tin nitride Sn₃N₄ [I4̄3d, #220] by PBE (remark: doubtful: the gap is so narrow that the bands may be inverted) → hole mass (harmonic mean over directions) 1.925 m_e
CaCN₂ [R3̄m, #166], [0001]–[11̄00] shear strain: +3% by GLLB-SC → hole mass (harmonic mean over directions) 1.134 m_e
gallium aluminum nitride GaAl₂N₃ [P3m1, #156], (0001) in-plane biaxial strain of -1% by LDA → hole mass (harmonic mean over directions) 0.683 m_e
γ-MgH2 [Pbcn], +2% biaxial strain in the (001) plane, other dimensions held by PBE → hole mass (harmonic mean over directions) 1.038 m_e, energy relative to the unstrained cell 2.462 meV/atom, mean in-plane stress, positive in tension 2.110 GPa
potassium zinc fluoride KZnF₃ [Pm3̄m, #221], lattice fixed to that of KCdF₃ by MS2 (remark: doubtful) → hole mass (harmonic mean over directions) 1.486 m_e
potassium thallium tin fluoride KTlSnF₆ [P3m1, #156] by PBEsol (remark: doubtful) → hole mass (harmonic mean over directions) 2.671 m_e
PbGeO2 [P4mm] by rev-vdW-DF2 → hole mass (harmonic mean over directions) 1.161 m_e, shear modulus (Hill average) 19.60 GPa, Young's modulus (Hill average) 50.94 GPa, elastic constant C11 86.57 GPa, elastic constant C12 82.36 GPa
ordered As₂Se₁.₅S₁.₅, freestanding sheet, uniaxial strain of +4% parallel to the shortest primitive vector, no Poisson relaxation by PBE → hole mass (harmonic mean over directions) 0.682 m_e
ordered Sn₀.₇₅Si₀.₂₅O₂ [P2, #3], uniaxial strain ∥ [100]: +3%, transverse dimensions constant by PBEsol (remark: doubtful) → hole mass (harmonic mean over directions) 2.236 m_e
Ge₂ZnO₃ [C2/m, #12] by LDA → hole mass (harmonic mean over directions) 1.126 m_e
silver aluminum sulfide AgAl₅S₈ [F4̄3m, #216], external pressure of 3 GPa by PBE → hole mass (harmonic mean over directions) 0.983 m_e
lead tin zirconium oxide PbSnZr₂O₆ [P4/mmm, #123] by PBEsol (remark: doubtful) → hole mass (harmonic mean over directions) 0.422 m_e